Calculated properties

Mo-site Re next to a Te-site O in an unsupported 2H-MoTe$_{2}$ monolayer
functional: HSE
remark: such sites, shapes and spins missed their lab check
separation between the Re atom and its closest neighbour, O, for q = 0: 2.03 Å
net Bader charge of Re in the 0 charge state: 0.50 e
separation between the O atom and its closest neighbour, Re, for q = 0: 2.03 Å
net Bader charge of O in the 0 charge state: -1.10 e
separation between the Re atom and its closest neighbour, O, for q = -1: 2.05 Å
net Bader charge of Re in the -1 charge state: 0.44 e

B-Nb2O5 [C2/c], Re on Nb's site
functional: r²SCAN
remark: this charge state isn't settled
r$_{min}$(Re–O), charge state q = +2: 1.73 Å
Δr(Re) from the lattice site, q = +2: 0.10 Å
r$_{min}$(Re–O), charge state q = 0: 1.80 Å
Δr(Re) from the lattice site, q = 0: 0.13 Å
r$_{min}$(Re–O), charge state q = -1: 1.90 Å
Δr(Re) from the lattice site, q = -1: 0.16 Å

HfO$_{4}$Zr [P2$_{1}$], Re-on-Zr substitution, chemically ordered alloy
functional: DD-RSH-CAM
r$_{min}$(Re–O), charge state q = 0: 1.99 Å
Δr(Re) from the lattice site, q = 0: 0.27 Å
r$_{min}$(Re–O), charge state q = -1: 2.01 Å
Δr(Re) from the lattice site, q = -1: 0.40 Å
r$_{min}$(Re–O), charge state q = -4: 2.00 Å
Δr(Re) from the lattice site, q = -4: 1.00 Å